{"formula": "Mg2Sn2GeO8", "sg": "C2", "xc": "DFT (PBEsol)", "remark": "doubtful", "hole effective mass (harmonic mean over directions) [m0]": 2.525}